With r2SCAN, we obtain for PaPdPN (space group P4/nmm) a calculated E_gap with SO coupling of 0.00 eV. With r2SCAN, we obtain for UNi5Ge3 (space group Pnma) a calculated E_gap with SO coupling of 0.00 eV. With r2SCAN, we obtain for LaMg4Pt2 (space group P4_2/mnm) a calculated E_gap with SO coupling of 0.00 eV. With r2SCAN, we obtain for Ca2LaNi8Pt (space group R-3m) a calculated E_gap with SO coupling of 0.00 eV. Calculations on Ti4Ta2C3S3 (space group C2/c) with r2SCAN yield a calculated E_gap with SO coupling of 0.00 eV. Calculations on Pd2Pt12B5 (space group C2/m) with r2SCAN yield a calculated E_gap with SO coupling of 0.00 eV. With r2SCAN, we obtain for MgPt4CuAl2 (space group R-3m) a calculated E_gap with SO coupling of 0.00 eV. With r2SCAN, we obtain for La2Pt3AuAs4 (space group P-4m2) a calculated E_gap with SO coupling of 0.00 eV. With HSE06, we obtain for Cs4Y3ScSe8 (space group R-3m) a calculated E_gap with SO coupling of 2.32 eV. Calculations on SrAg2BiF8 (space group P-1) with r2SCAN yield a calculated E_gap with SO coupling of 0.00 eV. With r2SCAN, we obtain for ScHf2AlC (space group P4/mmm) a calculated E_gap with SO coupling of 0.00 eV. Calculations on K2PuOs3O12 (space group C2) with r2SCAN yield a calculated E_gap with SO coupling of 0.00 eV.